DFT results

At the DFT-PBE level, chalcopyrite CuInSe2 [I-42d] shows a theoretical density of 5.49 g cm⁻³, a signed distance to the hull of all other phases (positive above) of -43 meV per atom, a crystal binding energy relative to isolated atoms of 3.21 eV/atom and a density of states at the Fermi level of 0.008 per eV per atom. Experiment gives it a density of 5.77 g/cm³ (chalcopyrite) and a cohesive energy of 3.239 eV per atom (heat of atomization).
At the DFT-r2SCAN level, Fe₈N₇ [F-43m] shows a theoretical density of 5.11 g cm⁻³, a crystal binding energy relative to isolated atoms of 4.75 eV/atom and a density of states at the Fermi level of 0.174 per eV per atom.
At the DFT-r2SCAN level, CaIr₄Zn₂Ge₂ [I4/mmm] shows a theoretical density of 12.57 g cm⁻³, a signed distance to the hull of all other phases (positive above) of 38 meV per atom, a crystal binding energy relative to isolated atoms of 5.06 eV/atom and a density of states at the Fermi level of 0.34 per eV per atom.
At the DFT-r2SCAN level, LaRh₂Zn₃ [P6/mmm] shows a theoretical density of 8.58 g cm⁻³, a crystal binding energy relative to isolated atoms of 3.78 eV/atom and a density of states at the Fermi level of 0.49 per eV per atom.